Calculated properties

K<sub>2</sub>LiRhH<sub>6</sub> in P-3m1 by r2SCAN+rVV10 → E<sub>form</sub> -0.5 eV atom⁻¹
Ge<sub>2</sub>Sb<sub>2</sub>TeSe<sub>2</sub>S<sub>2</sub> in P-3m1 by optB86b-vdW → E<sub>form</sub> -0.2 eV atom⁻¹
BaMgNi<sub>4</sub>P<sub>4</sub> in P4/mmm by r2SCAN → E<sub>form</sub> -0.7 eV atom⁻¹
ScMoCrGa in P4<sub>2</sub>/mmc by r2SCAN+rVV10 → E<sub>form</sub> 0.0 eV atom⁻¹
CaAl<sub>2</sub>Se<sub>4</sub> in Cccm by r2SCAN → E<sub>form</sub> -1.4 eV atom⁻¹
Cu<sub>2</sub>ZnGa in Pnma by r2SCAN → E<sub>form</sub> -0.1 eV atom⁻¹
LaRu4Sb12 in Im-3 by r2SCAN → E<sub>form</sub> -0.4 eV atom⁻¹
HfBe2 in Fd-3m by r2SCAN → E<sub>form</sub> -0.1 eV atom⁻¹
ThBi<sub>3</sub>Te in P4/nmm by vdW-DF-cx → E<sub>form</sub> -0.5 eV atom⁻¹
Ba<sub>3</sub>CrN<sub>3</sub> in P6<sub>3</sub>/m by r2SCAN → E<sub>form</sub> -0.9 eV atom⁻¹
NbAuAl in P6<sub>3</sub>/mmc by r2SCAN+rVV10 → E<sub>form</sub> -0.3 eV atom⁻¹
CaGa2I4 in Cmmm by r2SCAN+rVV10 → E<sub>form</sub> -0.9 eV atom⁻¹
Na4Ag2Se3 in Imm2 by HSE06 → E<sub>form</sub> -0.9 eV atom⁻¹
NiCuAu2 in P4/mmm by r2SCAN → E<sub>form</sub> 0.0 eV atom⁻¹
AlPN<sub>2</sub> in Cc by r2SCAN → E<sub>form</sub> -0.9 eV atom⁻¹
K<sub>2</sub>Bi<sub>2</sub>Ta<sub>2</sub>WO<sub>12</sub> in R-3 by r2SCAN → E<sub>form</sub> -2.3 eV atom⁻¹
Rb2TeSe4 in C2/m by r2SCAN+rVV10 → E<sub>form</sub> -0.7 eV atom⁻¹
ordered Ba<sub>0.5</sub>Ca<sub>0.5</sub>As in P-62m by r2SCAN+rVV10 → E<sub>form</sub> -1.3 eV atom⁻¹
Zr<sub>3</sub>CS<sub>2</sub> in R-3m by PBEsol → E<sub>form</sub> -1.6 eV atom⁻¹
K2PdP2 in Cmcm by r2SCAN → E<sub>form</sub> -0.6 eV atom⁻¹
Hf<sub>4</sub>PdH<sub>2</sub> in I4/mmm by PBEsol → E<sub>form</sub> -0.4 eV atom⁻¹
Lu<sub>2</sub>CdS<sub>4</sub> in Fd-3m by r2SCAN+rVV10 → E<sub>form</sub> -1.9 eV atom⁻¹
NiAs-type BaO in P63/mmc by HSE06 → E<sub>form</sub> -2.4 eV atom⁻¹ [experiment: BaO (NaCl type, Fm-3m): formation enthalpy -553.5 kJ/mol (298 K)]
BeSi2P2 in I41/amd by r2SCAN → E<sub>form</sub> -0.3 eV atom⁻¹